{"formula": "Zn5CdSe3S3", "sg": "Pmm2", "case": "wavelength: 405, thickness: 500, diameter: 20, bias: 1.2, gap: HSE06, bands: semilocal", "xc": "a photodiode's simulation (drift-diffusion, with HSE06's gap and AMSET on r2SCAN's bands)", "quantum efficiency at 405 nm [%]": 95, "saturation current density [A/cm²]": 7052.8}